r2SCAN meta-GGA predicts that Ta20W4AsS3 in P4mm, #99 has a magnetic moment of 0.0 μB/atom. r2SCAN meta-GGA predicts that Cu11O3 in I-4m2 (remark: the magnetic order is undecided) has a magnetic moment of 0.0 μB/atom. r²SCAN+U gives Cs2Ba2Mn3TeO12 in P-3m1 a magnetic moment of 0.0 μB/atom. r2SCAN meta-GGA gives Zr4PbO2 in P63/mmc, #194 a magnetic moment of 0.0 μB/atom.